At the r²SCAN level, a (100)-oriented ordered In0.5Al0.5P surface [Pmn21] (6.0 Å film) shows a surface energy σ of 0.82 J/m².
According to SevenNet-0 (machine-learned potential), Ba2PtAuAs2 (barium platinum gold arsenide) [P-6m2] has an E_form of -0.99 eV atom⁻¹.
At the r²SCAN level, the (100) surface of Cu3Al4 [C2/m] (13.1 Å film) shows an electronic DOS in a window of about ±0.2 eV centered on the Fermi energy of 0.325 states/eV per atom.
According to GGA-PBEsol, a Pb atom occupying an As lattice site (PbAs) in silver thioarsenite (Ag3AsS3) [R3c] (1 in 4) has an a-axis lattice constant of 10.61 Å, a unit-cell edge length c of 8.890 Å, an average distance from the dopant site to its 3 nearest neighbors of 2.694 Å and a relative change in volume per atom of 0.798 %.
According to GGA-PBEsol, a (010)-oriented ordered Hf0.5Ti0.5Si0.5Ge0.5 surface [Pm] (9.2 Å film) has a surface energy σ of 1.84 J/m².
According to rev-vdW-DF2, a freestanding sheet of chromium oxybromide (CrOBr) [Pmmn] (2 layers) has a valence band maximum below the vacuum level of 5.38 eV.
At the WC level, a (100)-oriented t-hafnium oxide surface (9.0 Å film) shows a CBM depth below vacuum of 1.80 eV. Experiment gives HfO2 (phase not stated) an electron affinity of 2.7 eV.
According to WC, a (010)-oriented Al2B3P5 surface [Cm] (6.8 Å film) (remark: doubtful: it includes the strain energy of another functional's geometry) has a surface energy σ of 1.11 J/m².
According to MACE-MPA-0 (machine-learned potential), HfTa3O8 (hafnium tantalum oxide) [I4/mmm] has an isotropic shear modulus μ (Hill approximation) of 74.55 GPa, a VRH-averaged elastic modulus E of 206.6 GPa and a max. Γ phonon freq. (computed cell) of 607.8 cm⁻¹.
At the WC level, MnP-type iridium monosilicide shows an electronic DOS in a window of about ±0.2 eV centered on the Fermi energy of 0.370 states/eV per atom.
According to GGA-PBEsol, In3GaBi4 [I-42m] has an electronic DOS in a window of about ±0.2 eV centered on the Fermi energy of 0.275 states/eV per atom.
At the PBE+D3(BJ) level, a freestanding sheet of ordered InTe0.5Se0.5 [R3m] (3 layers) shows an average nearest-neighbor distance of 2.755 Å, a vertical distance between the top and bottom atoms of 22.44 Å and an average interlayer distance d of 8.480 Å.
At the GGA-PBE level, a neutral Se vacancy in Zr2S3Se [P-3m1] (36-atom cell) (remark: doubtful: the moment doesn't fit the electron count, so bands are partly filled on this k-mesh) shows a total spin magnetic moment of the cell of 1.557 μ_B and a maximum site-projected spin moment of 0.364 μ_B.
According to LDA, a Ge atom occupying an Al lattice site (GeAl) (site 2 of 2) in ordered Ga0.25Al0.75As [P-3m1] (1 in 12) (remark: doubtful: it includes the strain energy of another functional's geometry) has a ΔE_sub of 0.98 eV.
At the GGA-PBE level, a (10-10) slab of NbMn intermetallic [R-3m] (4.3 Å film) (remark: doubtful) shows an average nearest-neighbor distance of 2.370 Å, a vertical distance between the film's topmost and bottommost nuclei of 3.920 Å and a minimum nearest-neighbour distance of 2.306 Å.
According to optB86b-vdW, a (010)-oriented ordered Ga1.5Al0.5S3 surface [Cm] (7.3 Å film) (remark: doubtful: the cells may differ in a second way, such as a distortion that only some of them made, so their differences needn't come from the stated change) has a CBM depth below vacuum of 4.23 eV.